First-principles data

- CdO3Sn in R32: AM05 (remark: doubtful: the gap is so narrow that the bands may be inverted) me* 0.13 mₑ
- Mo2S3Se3W in Cm: optB88-vdW (remark: doubtful) me* 0.56 mₑ
- AlIn3O6 in Cm: DFT-PBE me* 0.18 mₑ
- AlB2GaN6Sc2 in Cm: DFT-PBEsol me* 1.10 mₑ
- Al2N5Sc3 in C2/m: DFT-PBE me* 0.32 mₑ
- CdInAlO4 in Imma: DFT-PBE me* 0.21 mₑ
- CuGaMg2S4 in I-42m: DFT-PBE me* 0.21 mₑ
- O6SrTe2 in Cmcm: r²SCAN+D4 me* 1.16 mₑ
- 3R-InSe, two-dimensional crystal, 1 layer: PBE+D3(BJ) me* 0.18 mₑ
- SrBaPbF6 in P3m1: DFT-PBE me* 0.72 mₑ
- GeO8SnZr2 in I-42m: revPBE me* 0.39 mₑ
- MoS2Se2W in Pm: GLLB-SC (remark: doubtful) me* 0.78 mₑ
- AlAs2Ga2Sb in Cm: DFT-PBEsol (remark: doubtful: the gap is so narrow that the bands may be inverted) me* 0.04 mₑ
- InN2Sc in P4/mmm: revPBE (remark: doubtful) me* 0.35 mₑ
- F6K2MgZn in Fm-3m: DFT-PBEsol me* 0.52 mₑ
- Cs2H6KSc in Fm-3m: DFT-PBE me* 0.83 mₑ
- O6PbSrTi2 in Fm-3m: DFT-r2SCAN (remark: doubtful) me* 0.65 mₑ
- sulvanite-type Cu3NbSe4: DFT-PBE me* 1.10 mₑ
- CdMg3Se6Zn2 in P3m1: DFT (LDA) me* 0.12 mₑ
- In2SSe in R3m: PBE+D3 me* 0.10 mₑ
- Cl18Ge2Pb3Si in R32: PBE+D3(BJ) me* 1.97 mₑ
- Li2NbO6Ta in R3: DFT-PBE (remark: doubtful) me* 3.18 mₑ
- Cd3Ga2GeO8 in Cm: DFT-PBE me* 0.13 mₑ
- BiSSbTe2 in R3m: optB86b-vdW me* 0.22 mₑ